Calculated properties

With ωB97X-D3(BJ), we obtain for gaseous MoH2CpCl(CO)2 a molecular dipole moment of 5.58 D.

Calculations on gaseous NbH2(CH3O)Cp2 with ωB97X-D3(BJ) yield a molecular dipole moment of 2.58 D.